LAK on r²SCAN geometries run on amorphous In-Ga oxide (In:Ga = 1:5), Ga atom (bonded to 5 O; 3.92 Å from the defect) at an O vacancy (charge 0; the missing O was bonded to 1 In and 2 Ga; nearest metals In at 1.4 Å, Ga at 1.5 Å, Ga at 2.5 Å, In at 3.4 Å and Ga at 3.6 Å) (remark: such values missed their lab check; a learned potential made the glass) finished: quadrupole interaction constant C_Q of the ⁷¹Ga nucleus = 13.7 MHz
DFT-HSE06 run on ferroelectric orthorhombic HfO2, pair made of Mg at the Hf position and a missing O atom, charge -1, spin 1/2, on the O site with 3 Hf at a mean 2.10 Å, about C1 symmetry, nucleus: Hf with 7 O at 2.04 to 2.27 Å, 3.52 Å from the atom with the most spin (remark: hardly checked against measurements for such a metal; the electron may be partly the host's own; the orbital term is left out, and may be large; the isotropic part lacks core polarization) finished: smallest-magnitude principal value of the ¹⁷⁷Hf hyperfine tensor = 21.2 MHz, hafnium-177 hyperfine interaction tensor eigenvalue with the middle absolute value = 21.9 MHz, ¹⁷⁷Hf principal hyperfine coupling constant (largest in magnitude) = 23.3 MHz
rev-vdW-DF2//r²SCAN+rVV10 run on 2×1-reconstructed Si(001) with all other surface sites terminated by H, reaction Br* + H* → HBr(g) (recombinative desorption) at facing atoms of two dimer rows (Si-Br and Si-H), slab area 2.36 nm² per cell (remark: not checked against measurements) finished: reaction energy ΔE with the products at infinite separation = 3.26 eV
DFT-HSE06 run on C on Si's site near the interface of pseudomorphic Si0.75Ge0.25 on Si(001), 2.1 Å into the Si0.75Ge0.25 from interface 1, at a site bonded to 4 Si, Fermi level at the VBM of Si0.75Ge0.25, against graphite and Si (remark: one site in one model; not checked against measurements) finished: formation energy for a defect charge of 0 = 1.56 eV
PBEsol ΔSCF on r²SCAN+rVV10 geometries run on amorphous InGaZnO4 with 6.9 OH groups/nm², N atom (in C8H23N2Si; bonded to 2 C and Si, and to Ga of the surface) of reacted SiH2(NEt2)2 (turned into C8H23N2Si (with H from the slab, on Ga and O)), surface coverage 0.43 nm⁻² (remark: its lab check passed, but had no case like this; one small patch, and a learned potential made the glass; the surface is metastable, as it has a lower form; other products may be lower) finished: BE(N 1s) relative to E_vac of the surface prior to adsorption (single-line experimental calibration) = 403.81 eV
DFT-HSE06 run on interstitial H at the interface between SiO2 and Si0.75Ge0.25(110) strained to the Si lattice, Si0.75Ge0.25 side of interface 2, 9.5 Å in, coordinated by 2 Si when charged +1 and by 1 Si when charged -1 (remark: one site in one model; this method missed its lab check; includes rebonding) finished: offset ΔQ of the potential energy minima in the configuration coordinate diagram, +1/-1 = 5.7 amu^½ Å
harmonic transition-state theory on RPBE//rev-vdW-DF2 run on reaction Al(hfac)Cl* → AlCl* + hfac* on Al/Cu-terminated θ-CuAl2(101), hfac: hexafluoroacetylacetonate (remark: the saddle has no imaginary mode on a rigid slab) finished: log₁₀ of the forward rate constant k_f (s⁻¹) at 200 °C = -1.0, log₁₀ of the forward rate constant k_f (s⁻¹) at 300 °C = 1.6, log₁₀ of the forward rate constant k_f (s⁻¹) at 400 °C = 3.4
DFT-r2SCAN run on am-In2O3, H atom (neighbours In at 1.85 Å (which has 5 O), In at 2.02 Å (5 O); nearest O at 2.54 and 2.71 Å) at an O vacancy holding one H (charge -1; as H on metal; the missing O was bonded to 4 In; nearest metals In at 1.9 Å, In at 2.2 Å, In at 2.4 Å, In at 2.4 Å and In at 3.4 Å) (remark: such values missed their lab check, which had only other elements; a learned potential made the glass; it may ionize in a larger cell; metals trap two of the electrons, and in HSE06 such forms are almost never as stable as charge +1; includes a lasting rearrangement of the glass; the sign means little, as η is near 1) finished: C_Q(²H) = 0.035 MHz, EFG tensor asymmetry = 0.97